Simulation summary

According to MS2, KLiTaNbO6 (F-43m) (remark: doubtful: it includes the strain energy of another functional's geometry) has a ΔE_mix vs. Fm-3m K2TaNbO6 and Fm-3m Li2TaNbO6 of 3.888 meV atom⁻¹.